Q: What does BEEF-vdW give for a (10-10)-oriented film of Co3 Nb2 Sn1 (about 9 Å thick (on the ordered crystal's own axes), with Ni for the outermost Co)?
A: The density of states within about 0.2 eV of the Fermi level is 1.246 states/eV per atom.

Q: What does r2SCAN+SOC give for a (001) slab of Ca1 Sn1 Zn1 [Pnma, no. 62] (15.9 Å film)?
A: The density of states within about 0.2 eV of the Fermi level is 0.236 states/eV per atom.

Task: estimate the r²SCAN result for a (10-10) slab of Nb1 Ni2 [P6_3/mmc, no. 194] (4.1 Å film).
Answer: density of states within about 0.2 eV of the Fermi level 1.402 states/eV per atom

Q: What does r2SCAN-L give for VMoNbS6 [Cm]?
A: The density of states within about 0.2 eV of the Fermi level is 0.399 states/eV per atom.

Q: What does HSEsol give for a (001) slab of Sc1 Sn1 Zn1 [Pnma, no. 62] (12.3 Å film)?
A: The density of states within about 0.2 eV of the Fermi level is 0.395 states/eV per atom.

Q: What does GGA-PBEsol give for a (100) slab of In2 Ni1 Sc2 Sn4 [Cmmm, no. 65] (8.5 Å film)?
A: The density of states within about 0.2 eV of the Fermi level is 0.690 states/eV per atom.

Task: estimate the HISS result for a (100) slab of Al1 Hf4 P1 [I422, no. 97] (6.5 Å film).
Answer: density of states within about 0.2 eV of the Fermi level 0.424 states/eV per atom

Q: What does r2SCAN+rVV10 give for a (100) slab of Nb4 Ti1 [C2/m, no. 12] (20.2 Å film)?
A: The density of states within about 0.2 eV of the Fermi level is 1.299 states/eV per atom.

Task: estimate the r2SCAN+D4 result for a (100) slab of Ag4 Au5 [I4/mmm, no. 139] (17.3 Å film) (remark: doubtful).
Answer: density of states within about 0.2 eV of the Fermi level 0.313 states/eV per atom

Q: What does HSE06 give for HfCu2Si2 [I4/mmm]?
A: The density of states within about 0.2 eV of the Fermi level is 0.168 states/eV per atom.

Q: What does r²SCAN give for a (110)-oriented film of Ga1 Y1 Zr2 (about 8 Å thick (on the ordered crystal's own axes), with Hf for the outermost Zr)?
A: The density of states within about 0.2 eV of the Fermi level is 1.011 states/eV per atom.

Q: What does r2SCAN+rVV10 give for a (100) slab of Cr1 Ru1 Ta6 [I4/mmm, no. 139] (8.9 Å film)?
A: The density of states within about 0.2 eV of the Fermi level is 0.918 states/eV per atom.

Q: What does r2SCAN+D3(BJ) give for a 2D sheet of Ag1 F12 Ta2 [P-1, no. 2] (2 layers)?
A: The density of states within about 0.2 eV of the Fermi level is 0.375 states/eV per atom.

Q: What does vdW-DF3-opt2 give for a (10-11) slab of Hf6 Zn7 [R-3m, no. 166] (8.8 Å film)?
A: The density of states within about 0.2 eV of the Fermi level is 1.009 states/eV per atom.

Task: estimate the HSE06 result for a (10-10) slab of Au1 Ni1 Pd2 [R-3m, no. 166] (7.9 Å film) (remark: doubtful: the cells may be in different spin or electronic states, so their differences needn't come from the stated change).
Answer: density of states within about 0.2 eV of the Fermi level 0.319 states/eV per atom, spin polarisation near the Fermi level -29.86 % and largest spin moment on one atom 1.456 μB

Task: estimate the r²SCAN result for a (001)-oriented film of In1 Pt3 Rh1 (about 8 Å thick ({110} on the underlying tetragonal axes), with Ga for the outermost In).
Answer: density of states within about 0.2 eV of the Fermi level 1.025 states/eV per atom